DFT results

A neutral N atom on Si's site in chlorine-passivated silicon (110) surface (slab model with a 1.25 nm² lateral cell) was studied in r²SCAN+rVV10 (remark: includes a rearrangement of the surface; includes the strain of a crowded layer), where its mean length of the N atom's bonds to the host (in the second atomic layer) equals 1.99 Å, its mean length of the N atom's bonds to the host (in the third atomic layer) equals 2.00 Å and its mean length of the N atom's bonds to the host (in the fourth atomic layer) equals 1.85 Å.